Calculated properties

With r2SCAN+rVV10, we obtain for Tl2MgSnTe4 (I-42m, #121) a calculated density of 6.76 g/cm3, a decomposition energy ΔEd (compound minus competing phases) of -12 meV per atom and a cohesive energy of 3.01 eV per atom.
With r2SCAN+rVV10, we obtain for BaZn2O3 (011) (Immm, #71) an ionization potential (IP) of 3.31 eV.
Calculations on TaNi2Rh (I4/mmm, #139) with r2SCAN+rVV10 yield a theoretical band gap of 0.00 eV.
With r²SCAN, we obtain for RuZn5 (Immm, #71) an intrinsic (phonon-limited) resistivity along the easy transport direction at 300 K of 14.67 μΩ cm.
Calculations on TlNbB2O6 (Pna21) (gap: own) with MPB, on r2SCAN yield a lower wavelength bound of a waveguide's anomalous-dispersion regime of 783 nm.
With HSE, we obtain for Na4CuO3 (Cc, #9) (remark: without scattering by spins) an a-axis lattice thermal conductivity at 300 K (BTE, HSE06) of 1.14 W/m·K, a BTE-calculated LTC along the b axis at 300 K using HSE06 of 1.22 W/m·K, a lattice thermal conductivity along the c axis at 300 K (BTE, HSE06) of 1.28 W/m·K, an isotropic average of κl at 300 K in the absence of isotopic disorder (HSE06 Boltzmann transport calculation) of 1.23 W/m·K and a BTE-calculated κ_latt in the direction of easiest heat flow at 300 K (DFT-HSE06) of 1.33 W/m·K.
Calculations on CaAgSb (Pnma, #62) with r²SCAN yield a formation energy from the elements of -0.80 eV per atom.
Calculations on CsBaNbS4 (P21/m) with r²SCAN yield an incompressibility of 15 GPa.